* H interstitial near the interfaces of a HfO₂/SiO₂/Si(110) gate stack, 0.6 Å deep in the Si from interface 1, upper Si(110) surface facing SiO₂, bonds to 1 Si at charge +1 vs. 1 Si at charge -1: TASK (remark: one site in one model; one charge is only metastable; the same calculation in HSE06 missed its lab check) transition level above valence band of Si (+1/0) 1.05 eV
* Si monovacancy near the interface between Al₂O₃ and Si(001), 0.4 Å into the Si from interface 2, the lower (001) face of Si against Al2O3, at a site bonded to 2 O + 2 Si: TASK (remark: one site in one model; one charge is only metastable; includes a wider rearrangement of the stack; the carrier is trapped on other atoms nearby; its rebonding leaves an atom further out short of a bond; not converged with the cell's size; the same calculation in HSE06 missed its lab check) transition level above valence band of Si (+2/+1) -0.72 eV, transition level above valence band of Si (+1/0) -0.65 eV
* Sn_Si in the vicinity of the Si₄O₅N₂/Si(001) interface, 1.2 Å deep in the a-Si₄O₅N₂ layer measured from interface 2, bonded to 1 N and 3 O: HSE06 (remark: one site in one model; one charge is only metastable; includes a wider rearrangement of the stack; this method missed its lab check) transition level above valence band of Si (0/-1) 3.06 eV, transition level below conduction band of Si (0/-1) -1.93 eV, transition level above valence band of amorphous Si4O5N2 (0/-1) 5.31 eV, transition level below conduction band of amorphous Si4O5N2 (0/-1) 0.69 eV, transition level above valence band of Si (0/-2) 1.88 eV, transition level below conduction band of Si (0/-2) -0.76 eV
* near-interface Si vacancy bearing 3 H atoms in the HfO₂/Si(001) stack, 3.1 Å deep in Si, interface 1, top HfO₂/Si(001) interface: HISS (remark: one site in one model; the same calculation in HSE06 missed its lab check) transition level above valence band of Si (+1/0) 0.38 eV, transition level above valence band of Si (0/-1) 1.26 eV
* O vacancy complexed with added hydrogen near the interface of a SiO₂ film with its Si(001) substrate, 5.3 Å into the a-SiO₂ from interface 1: TASK (remark: one site in one model; one charge is only metastable; the same calculation in HSE06 missed its lab check) transition level above valence band of Si (0/-1) 1.26 eV
* an N vacancy near the interface of Si2N2O on Si(001), 4.3 Å into the amorphous Si2N2O from interface 1, at a site bonded to 3 Si: r2SCAN (remark: one site in one model; one charge is only metastable; the same calculation in HSE06 missed its lab check) transition level above valence band of Si (+1/0) -0.02 eV, transition level above valence band of Si (0/-1) 0.82 eV
* an O vacancy near the interface of Hf0.5Zr0.5O2/SiO2 on Si(001), 0.9 Å into the amorphous SiO2 from interface 2, the first interface of SiO2 with Hf0.5Zr0.5O2, at a site bonded to 1 Si + 1 Zr: r2SCAN (remark: one site in one model; one charge is only metastable; includes a wider rearrangement of the stack; the same calculation in HSE06 missed its lab check) transition level above valence band of Si (+2/+1) 2.90 eV, transition level above valence band of Si (+2/0) 1.34 eV
* N vacancy complexed with added fluorine near the interface of a Si₃N₄ film with its Si(001) substrate, 0.3 Å into the a-Si₃N₄ from interface 1: TASK (remark: one site in one model; the defect moves or rebonds away from this site; includes a wider rearrangement of the stack; the same calculation in HSE06 missed its lab check) transition level above valence band of Si (+2/+1) 0.02 eV